Computed values

GGA-PBEsol predicts that a neutral tantalum antisite on the vanadium site (Ta(V)) (site 3 of 3) in C2TaV [P4mm, tetragonal] (supercell of 48 atoms) has a DOS near EF (about ±0.4 eV) of 0.447 states/eV per atom.

HISS gives the (100) surface of CdZn2SSe2 [I-4m2] (10.0 Å film) a calculated band-gap energy of 2.90 eV.

GGA-PBEsol gives a neutral lanthanum interstitial (La(i)) in La8NP3Te4 [R-3m, rhombohedral] (supercell of 32 atoms) a DOS near EF (about ±0.4 eV) of 0.449 states/eV per atom.

GGA-PBEsol predicts that AgCo2Ni [P4mm, tetragonal] has an aggregate compressional wave velocity VP of 5.405 km s⁻¹, a speed of sound (shear waves, polycrystal) of 2.787 km s⁻¹ and a Debye temperature derived from elastic moduli of 406.1 K.

GGA-PBEsol predicts that AsGa3PSb [Cmc21, orthorhombic] has a B0 of 66 GPa.

GGA-PBEsol predicts that C2SiW [R3m, rhombohedral] has a Debye temperature derived from elastic moduli of 540.3 K.

r²SCAN predicts that a gallium-on-indium substitution (Ga(In)) (site 2 of 2) in In4Ni15Sn [P4/mmm, tetragonal] (25% Ga-doped) has a DOS near EF (about ±0.4 eV) of 0.710 states/eV per atom, an electron spin polarization in an energy window around EF of -47.47 %, a total magnetic moment per cell of 4.008 μB and a largest on-site spin moment of 0.461 μB.

HSE06@PBE predicts that a (11-20) slab of AlInSb2 [R3m, rhombohedral] (film thickness 6.7 Å) has a calculated smallest direct gap of 0.897 eV.

LDA predicts that P substituting for Mg in MgTe [F-43m] (1 in 16) has a total magnetic moment per cell of 0.996 μB and a largest on-site spin moment of 0.258 μB.

PET-OMat-S (machine-learned potential) predicts that BiCl5Hg4S2 [P21, monoclinic] has a heat of formation of -0.71 eV/atom.

GGA-PBEsol gives AgHg3O6Sb [R-3c, rhombohedral] a heat of formation of -0.69 eV/atom.

BEEF-vdW predicts that a (11-20) slab of Cu7Pd2 [P-31m, trigonal] (film thickness 6.8 Å) has a workfunction of 4.87 eV.